DFT results

Crystal & Space group & Case & Method & Result \\
\hline
La$_2$HfGeO$_7$ & Cm & P = 5 GPa & DFT-PBE & density 7.307 g/cm³; mean distance to the nearest neighbour 2.018 Å; mean distance from the La site to its first shell of neighbours 2.573 Å \\
Mo2AlAgO8 & P2/c, monoclinic & - & DFT-PBEsol & energy of formation -2.02 eV/atom \\
TiWAlC & P$\bar{6}$m2 & P = 8 GPa & DFT-PBE & density of states within about 0.2 eV of the Fermi level 0.531 states/eV per atom \\
In$_3$AlGa$_2$P$_6$ & P31m & biaxially strained by -1% in the (0001) plane & PBE+D4 & calculated smallest direct gap 1.064 eV \\